| Formula | Space group | System | Functional | Remark | Result |
|---|---|---|---|---|---|
| MoTi$_{3}$Si$_{3}$Ge | Pm | +1% biaxial strain in the (001) plane | DFT (PBEsol) | - | DOS within ~0.2 eV of E$_{F}$ 0.592 states/eV per atom; strain energy 1.303 meV/atom; mean in-plane normal stress in the tension-positive convention 1.805 GPa |
| SbGaN$_{2}$ | P3m1 | - | PET-OMat-S (machine-learned potential) | doubtful: it includes the strain energy of another functional's geometry | ΔE$_{f}$ 0.21 eV per atom |
| VZrSe$_{4}$ | Pc | - | DFT-LDA | - | ΔE$_{f}$ -0.88 eV per atom |
| W3Mo2 | Fmmm | -3.6% biaxial strain in the (100) plane | PET-OMAD-S (machine-learned potential) | - | V/N 15.0 Å3/atom |
| ordered Sn$_{0.4}$Si$_{0.1}$Ge$_{0.5}$ | Imm2 | - | DFT (PBE) | - | ΔE$_{f}$ 0.07 eV per atom |
| monoclinic In2GaAlO6 | Cm | biaxial ε∥ = +3%, (001) plane | DFT (PBE) | - | maximum first-shell bond length around oxygen 2.264 Å; perpendicular strain ε$_{⊥}$ along the (001) normal -1.986 % |
| Cd$_{8}$YCs | C2/m | - | DFT (PBE) | - | DOS within ~0.2 eV of E$_{F}$ 0.479 states/eV per atom |
| PdCo$_{3}$ | Imm2 | -2% uniaxial strain along [100] | MEAM (force field) | - | V/N 12.3 Å3/atom |
| Sc3C2F | P-3m1 | - | SevenNet-0 (machine-learned potential) | - | ΔE$_{f}$ -1.42 eV per atom |
| SnTi$_{3}$Na$_{8}$O$_{12}$ | C2 | - | DFT (PBEsol) | - | shortest bond length from Na to its first coordination sphere 2.229 Å; maximum first-shell bond length around sodium 2.566 Å |
| NbBiK$_{2}$O$_{6}$ | Fm-3m | on the lattice of K2TaNbO6 | DFT (PBEsol) | - | softest optical mode frequency at q = 0 (negative if unstable) -30.06 cm^-1; linear birefringence (e-ray index minus o-ray index) 0.000 |
| CrCoGe$_{2}$ | P2$_{1}$ | -2% uniaxial strain along [001] | DFT (PBE) | - | V/N 13.0 Å3/atom |
| MoSSe | - | atomically thin sheet, +1% biaxial strain in its plane | rSCAN | doubtful | IP 5.45 eV |
| Pt$_{2}$SnSe$_{6}$ | P-3m1 | +1% biaxial strain in the (0001) plane | r2SCAN+D3(BJ) | - | calculated E$_{g}$ 0.00 eV |
| ScIn3O6 | R3 | - | DFT (PBEsol) | doubtful: it includes the strain energy of another functional's geometry | ΔE$_{f}$ -2.13 eV per atom |
| NbYO$_{4}$ | Cmmm | - | r2SCAN meta-GGA | - | ΔE$_{f}$ -3.29 eV per atom |